DFT results

W2MoCrN4 (P-3m1), O substituting for N (next to 3 Cr and 3 W), 6.25% O / PBEsol (remark: doubtful) / near-Fermi-level density of states (DOS, window half-width ≈ 0.4 eV) 0.531 states/eV per atom
Hf2CO (R-3m) / MACE-MPA-0 (machine-learned potential) / Hill-averaged shear modulus GH 110.1 GPa / polycrystalline Young's modulus (Hill) 281.8 GPa / c11 381.4 GPa / c12 145.1 GPa / c13 119.9 GPa / c33 385.6 GPa
orthorhombic HfTa2C3 (hafnium tantalum carbide) (Immm, #71), neutral missing Ta atom (VTa), relative to the pure elements, supercell of 30 atoms / LDA / E_f 5.79 eV
(010) orthorhombic Ge5Si surface (Imm2, #44), film thickness: 18.2 Å, termination: H / LDA / CBM depth below vacuum 3.72 eV
trigonal RuIrCo intermetallic (P3m1, #156), (11-20) slab, 6.6 Å thick layer / PBE / near-Fermi-level density of states (DOS, window half-width ≈ 0.2 eV) 1.313 states/eV per atom / spin polarization near EF -7.62 % / maximum spin magnetic moment on a single atom 1.522 Bohr magnetons
orthorhombic Zr3WRu2Si3 (zirconium tungsten ruthenium silicide) (Amm2, #38), Hf dopant on a Zr site (HfZr) (site 1 of 2), x_Hf = 16.7% / PBEsol / near-Fermi-level density of states (DOS, window half-width ≈ 0.4 eV) 0.380 states/eV per atom
MoO3-II (P21/m, #11), two-dimensional crystal, thickness 1 layer / SCAN / directional harmonic mean hole mass ⟨1/mh*⟩⁻¹ 1.172 mₑ
tetragonal SnTe2 (tin telluride) (I41/amd, #141), neutral Sn-on-Te antisite (SnTe), Te-rich case, periodic cell with 24 atoms / r²SCAN+rVV10 (remark: doubtful: it includes the strain energy of another functional's geometry) / E_f 0.48 eV
orthorhombic Ru2Pt intermetallic (Immm, #71), (010) slab, 5.7 Å thick layer / LDA+SOC / theoretical E_gap 0.00 eV
monoclinic Ag5CuSn2 intermetallic (Pm, #6) / PBE / near-Fermi-level density of states (DOS, window half-width ≈ 0.4 eV) 0.257 states/eV per atom
orthorhombic Pb2SnSe3 (lead tin selenide) (Immm, #71), (100) slab, 8.5 Å thick layer / r²SCAN+rVV10 (remark: doubtful: it includes the strain energy of another functional's geometry) / surface formation energy 0.41 J m-2
(10-10) delafossite LaCuO2 surface, 7.8 Å thick layer / WC (remark: doubtful: it includes the strain energy of another functional's geometry) / surface formation energy 1.78 J m-2
tetragonal ordered Sr0.5Ca0.5F2 (P4/mmm, #123), Bi dopant on a Ca site (BiCa), on 1 of 4 sublattice sites / PBE / net magnetic moment of the simulation cell (spin only) 1 Bohr magnetons / maximum spin magnetic moment on a single atom 0.326 Bohr magnetons
hexagonal InS (indium sulfide) (P63/mmc, #194), two-dimensional crystal, 3 ML / r²SCAN+D3(BJ) / valence band maximum below the vacuum level 6.24 eV
tetragonal Zr2OsCu intermetallic (P4/mmm, #123) / MACE-MPA-0 (machine-learned potential) (remark: without LO-TO splitting) / highest phonon wavenumber at q = 0 (without LO–TO splitting) 209 cm^-1
cubic ordered BaZr0.5Ti0.5O3 (Fm-3m, #225) / PBEsol / volume per atom 13.6 Å^3/atom
monoclinic In3Ga2AlN6 (indium gallium aluminum nitride) (Cm, #8), Si dopant on a Ga site (SiGa) (site 1 of 2), on 1 of 6 sublattice sites / r²SCAN+rVV10 / energy of substitution -0.52 eV
rhombohedral In2Ga5P5As2 (R3m, #160) / PBE / Hill-averaged shear modulus GH 40.59 GPa / polycrystalline Young's modulus (Hill) 101.0 GPa / c11 124.8 GPa / c12 37.86 GPa
(0001) corundum-type Ga2O3 surface, 6.7 Å thick layer / PBE0@PBE / theoretical smallest direct gap 5.699 eV; vs measured: bulk Ga2O3 (corundum, R-3c): smallest direct gap 5.32 eV
monoclinic TiMoS4 (titanium molybdenum sulfide) (Cm, #8), two-dimensional crystal, thickness 1 layer / r²SCAN+rVV10 (remark: doubtful: it includes the strain energy of another functional's geometry) / formation enthalpy -1.08 eV per atom
orthorhombic ordered Cd0.5Zn0.5O (Cmmm, #65) / PBEsol / volume per atom 14.6 Å^3/atom
rutile SnO2 (P42/mnm), (001) surface, 6.5 Å film / HSEsol / theoretical E_gap 2.22 eV; vs measured: bulk SnO2 (rutile, P42/mnm): band gap 3.54 eV (298 K, direct)
Sc3Ga2N5 (C2/m) / PBEsol / formation enthalpy -1.28 eV per atom
AlB2-type TaB2 (P6/mmm) / r2SCAN / near-Fermi-level density of states (DOS, window half-width ≈ 0.4 eV) 0.299 states/eV per atom